formula & symmetry & case & theory & remark & surface energy γ [J m-2] \\
\hline
orthorhombic Pd5Rh & Cmmm & (010) slab, film thickness 5.8 Å & r2SCAN+D3(BJ)-ATM & - & 1.95 \\
tetragonal InPt2Y2 & P4/mbm & (100) slab, film thickness 11.5 Å & SCAN+rVV10 & doubtful: it includes the strain energy of another functional's geometry & 1.66 \\
tetragonal Ir4MgSc5 & P4/mmm & (101) slab, film thickness 12.3 Å & DFT (r2SCAN) & - & 2.11 \\
YO2 & C2/m & (010) surface, 9.3 Å film & LAK & doubtful: it includes the strain energy of another functional's geometry & 1.56 \\
Ti4SiBi2 & I4/mcm & (101) surface, 6.6 Å film & DFT (PBEsol) & - & 1.62 \\
K2Pb2AsSb & P3m1 & (11-20) surface, 4.4 Å film & hybrid DFT (HSE06) & - & 0.28 \\
hexagonal Cu3Ga3Pd & P63/m & (0001) slab, film thickness 8.3 Å & DFT (PBEsol) & - & 1.14 \\
Zr3Ti2Zn & P4/mmm & (110) surface, 8.6 Å film & hybrid DFT (HSE06) & doubtful: it includes the strain energy of another functional's geometry & 1.61 \\
Cs3RbNa2As2 & P3m1 & (11-20) surface, 8.1 Å film & DFT (PBEsol) & - & 0.28 \\
MnCu2Al Heusler alloy & Fm-3m & (110) surface, 4.1 Å film & r2SCAN+SOC & doubtful: it includes the strain energy of another functional's geometry & 1.54 \\
monoclinic IrLa3Pt2 & C2/m & (100) slab, film thickness 6.9 Å & DFT (r2SCAN) & - & 1.04 \\
orthorhombic NiPSc & Pnma & (001) slab, film thickness 10.5 Å & hybrid DFT (HSE06) & doubtful: it includes the strain energy of another functional's geometry & 2.16 \\
trigonal Cd3STe2 & P3m1 & (11-20) slab, film thickness 6.6 Å & hybrid DFT (HSE06) & - & 0.25 \\
rhombohedral KPF6 (potassium hexafluorophosphate) & R-3 & (11-20) slab, film thickness 14.6 Å & GAM & doubtful: it includes the strain energy of another functional's geometry & 0.08 \\
tetragonal AlRh2Sc3 & P4/mmm & (110) slab, film thickness 9.1 Å & rev-vdW-DF2 & doubtful: it includes the strain energy of another functional's geometry & 1.67 \\
NiAs-type cobalt(II) sulfide & - & (10-10) slab, film thickness 14.3 Å & PET-OMAD-S (machine-learned potential) & - & 0.56 \\
tetragonal CuRhScSi2 & I-4m2 & (100) slab, film thickness 3.8 Å & HISS & doubtful: it includes the strain energy of another functional's geometry & 1.77 \\
monoclinic AgSrTe3V & P21/m & (010) slab, film thickness 6.3 Å & DFT (PBEsol) & - & 0.55 \\
FePdSb4 & P21/c & (001) surface, 6.4 Å film & hybrid DFT (HSE06) & doubtful: it includes the strain energy of another functional's geometry & 0.20 \\
rhombohedral As4HgIn4Se & R3m & (11-20) slab, film thickness 4.3 Å & AM05 & doubtful: it includes the strain energy of another functional's geometry & 0.34 \\
monoclinic Co3Ge3PdSi & Cm & (010) slab, film thickness 7.1 Å & DFT (r2SCAN) & - & 1.42 \\
FrK2H3 & P-3m1 & (11-20) surface, 8.3 Å film & DFT (r2SCAN) & - & 0.25 \\
NaAuC2 & P4/mmm & (110) surface, 10.5 Å film & r2SCAN+D3(BJ) & - & 0.33 \\
HfPt3Pd4 & Immm & (010) surface, 4.0 Å film & SevenNet-l3i5 (machine-learned potential) & - & 1.69 \\